## bare wurtzite ZnO(10-10), surface Zn atom (bonded to 3 O, and to N of the adsorbate; level with the adsorbate-free surface's top heavy atom; one of 2 alike) beside the adsorbed product of the step Zr(NMe2)4 → Zr(NMe2)3* + NMe2*, coverage 0.75 per nm²
r2SCAN on r2SCAN+rVV10 geometries results
remark: the product may have lower forms
ground-state q<sub>Bader</sub>(Zn): 1.24 e
Bader atomic charge q(Zn) in the core-hole final state, hole charge counted: 1.80 e
peak-to-peak variation of the initial-state zinc 2p3/2 shift among like atoms: 0.17 eV